Simulation summary

low kalsilite (AlKSiO<sub>4</sub>), +2% biaxial (0001) strain at constant perpendicular cell length by HSE06@PBE => theoretical electronic band gap 6.15 eV
TlCuZrN2 (space group P-4m2), on the lattice of TlCuTiN2 by LDA (remark: doubtful: the gap is so narrow that the bands may be crossed or inverted) => theoretical electronic band gap 0.03 eV
SnSiO<sub>4</sub> (space group Cmmm) by PBEsol => theoretical electronic band gap 2.14 eV
aluminum antimonide, -1.2% (111) biaxial strain by HSE06@PBE => theoretical electronic band gap 1.63 eV; vs experimental value: unstrained AlSb (F-43m): band gap 1.65 eV (300 K)
Bi<sub>2</sub>Y (space group Cmce) by PBEsol => theoretical electronic band gap 0.00 eV
cubic perovskite rubidium zinc fluoride (space group Pm-3m), shear strain of +2.25% between the [110] and [001] directions by PBEsol => theoretical electronic band gap 3.64 eV
BiSbSeTe<sub>2</sub> (space group Pm), shear strain of +3% between the [010] and [100] directions by HSE06@PBE (remark: doubtful: the gap is so narrow that the bands may be crossed or inverted) => theoretical electronic band gap 0.09 eV
TiZr<sub>2</sub>HfO<sub>8</sub> (space group Pm) by GLLB-SC => theoretical electronic band gap 5.94 eV